| Crystal | Space group | Case | Method | Remark | Result |
|---|---|---|---|---|---|
| Ta2MoRh9 | P4/mmm | - | HSE03 | - | DOS within ~0.4 eV of EF 0.476 states/eV per atom |
| Ti3Sn | - | (110)-cut slab, thickness ~10 Å, Si replacing the outermost Sn atoms | LDA | doubtful | work function 4.62 eV |
| rhombohedral ordered AlP0.2As0.2Sb0.6 | R3m, #160 | - | LDA | - | me* 0.12 m_0 |
| L10 AuCu | P4/mmm | Mn substituting for Cu, 1 in 16 | optB88-vdW | - | DOS within ~0.4 eV of EF 0.308 states/eV per atom; spin polarisation near the Fermi level -9.47 %; total spin moment ms of the cell 4.177 μB; maximum local spin moment 3.808 μB |